Computed values

With B3LYP-D4/C-PCM, we obtain for the first intermediate in the aqueous cleavage of the Sn-O bond of Sn(OH)3-OSn(OH)3 (a cluster model of SnO2) by two HF (3 further explicit waters, etchant at 1 mol/L, its parts already together, a path on which the metal first binds the new group; at this point: with the bond whole and a new group other than water on the metal) a length of the Sn–O bond to the leaving group of 2.102 Å, a new Sn–F bond length of 2.005 Å and an angle between the newly bound group and the leaving group at the reaction center of 86 degrees.